| Crystal | Symmetry | Theory | Average volume per atom [Å^3/atom] |
|---|---|---|---|
| LiAgBr₂ | I4₁/amd | r²SCAN+rVV10 | 22.3 |